Simulation summary

formula & symmetry & case & method & remark & result \\
\hline
InGa3N2As2 & R3m & (11-20) surface, 5.4 Å film & r²SCAN & - & CBM depth below vacuum 4.49 eV \\
HfNi5 & F-43m & - & PBEsol & - & B_0 214 GPa \\
AgAu2Pd4 & P1 & neutral Ag vacancy defect (next to 2 Ag, 2 Au and 8 Pd), 28-atom supercell, elemental reference states & HSE06 & doubtful: it includes the strain energy of another functional's geometry & ΔE_f 1.56 eV \\
AlGaSSe & P-3m1 & free-standing 2D crystal, 1 monolayer & HISS & doubtful & ionisation energy 6.49 eV \\